Calculated properties

r2SCAN + spin-orbit coupling run on Ba2P2Se6 (barium hexaselenodiphosphate(IV)) (P21/c) finished: VB spin splitting = 0.00 meV, VB spin-splitting coefficient α = 0.00 eV Å, spin-splitting energy ΔE (CB) = 0.00 meV, CB spin-splitting coefficient α = 0.00 eV Å
r2SCAN + spin-orbit coupling run on Li6Ac2O5(O2) (P-1) finished: VB spin splitting = 0.00 meV, VB spin-splitting coefficient α = 0.00 eV Å, spin-splitting energy ΔE (CB) = 0.00 meV, CB spin-splitting coefficient α = 0.00 eV Å
r2SCAN + spin-orbit coupling run on BaCa2SbAs (P4mm) finished: VB spin splitting = 12 meV, VB spin-splitting coefficient α = 0.16 eV Å, spin-splitting energy ΔE (CB) = 0.00 meV
r2SCAN + spin-orbit coupling run on K4Sc3GaO8 (R-3m) finished: VB spin splitting = 0.00 meV, VB spin-splitting coefficient α = 0.00 eV Å, spin-splitting energy ΔE (CB) = 0.00 meV, CB spin-splitting coefficient α = 0.00 eV Å
r2SCAN + spin-orbit coupling run on strontium chromium nitride (Sr2CrN3) (P-1) finished: VB spin splitting = 0.00 meV, VB spin-splitting coefficient α = 0.00 eV Å, spin-splitting energy ΔE (CB) = 0.00 meV, CB spin-splitting coefficient α = 0.00 eV Å
r2SCAN + spin-orbit coupling run on Rb2Zn(H2P2O7)2·2H2O (P-1) finished: VB spin splitting = 0.00 meV, VB spin-splitting coefficient α = 0.00 eV Å, spin-splitting energy ΔE (CB) = 0.00 meV, CB spin-splitting coefficient α = 0.00 eV Å
r2SCAN + spin-orbit coupling run on MgCdPdO4 (Imma) finished: VB spin splitting = 0.00 meV, VB spin-splitting coefficient α = 0.00 eV Å, spin-splitting energy ΔE (CB) = 0.00 meV, CB spin-splitting coefficient α = 0.00 eV Å
r2SCAN + spin-orbit coupling run on francium sodium mercury selenide (FrNaHgSe2) (Cmme) finished: VB spin splitting = 0.00 meV, VB spin-splitting coefficient α = 0.00 eV Å, spin-splitting energy ΔE (CB) = 0.00 meV, CB spin-splitting coefficient α = 0.00 eV Å
r2SCAN + spin-orbit coupling run on C16H12N4O2S (P-1) finished: VB spin splitting = 0.00 meV, VB spin-splitting coefficient α = 0.00 eV Å, spin-splitting energy ΔE (CB) = 0.00 meV, CB spin-splitting coefficient α = 0.00 eV Å
r2SCAN + spin-orbit coupling run on Cs3NaAu2P2 (Pm) finished: VB spin splitting = 40 meV, spin-splitting energy ΔE (CB) = 13 meV, CB spin-splitting coefficient α = 0.32 eV Å
r2SCAN + spin-orbit coupling run on C12H9Br2NO2S (P-1) finished: VB spin splitting = 0.00 meV, VB spin-splitting coefficient α = 0.00 eV Å, spin-splitting energy ΔE (CB) = 0.00 meV, CB spin-splitting coefficient α = 0.00 eV Å
r2SCAN + spin-orbit coupling run on cesium scandium antimonide (Cs3ScSb2) (Ibam) finished: VB spin splitting = 0.00 meV, VB spin-splitting coefficient α = 0.00 eV Å, spin-splitting energy ΔE (CB) = 0.00 meV, CB spin-splitting coefficient α = 0.00 eV Å
r2SCAN + spin-orbit coupling run on K3Y(BO3)2 (P-3m1) finished: VB spin splitting = 0.00 meV, VB spin-splitting coefficient α = 0.00 eV Å, spin-splitting energy ΔE (CB) = 0.00 meV, CB spin-splitting coefficient α = 0.00 eV Å
r2SCAN + spin-orbit coupling run on Cs2ReOCl5 (I4mm) finished: VB spin splitting = 0.00 meV, spin-splitting energy ΔE (CB) = 0.00 meV
r2SCAN + spin-orbit coupling run on SrCaSn (P-62m) finished: VB spin splitting = 0.00 meV, spin-splitting energy ΔE (CB) = 0.00 meV
r2SCAN + spin-orbit coupling run on C38H18O12S2 (P-1) finished: VB spin splitting = 0.00 meV, VB spin-splitting coefficient α = 0.00 eV Å, spin-splitting energy ΔE (CB) = 0.00 meV, CB spin-splitting coefficient α = 0.00 eV Å